Simulation summary

| formula | space group | theory | density of states within about 0.2 eV of the Fermi level [states/eV per atom] |
|---|---|---|---|
| Al4Ga3Ba | P4/mmm | HSE06 | 0.197 |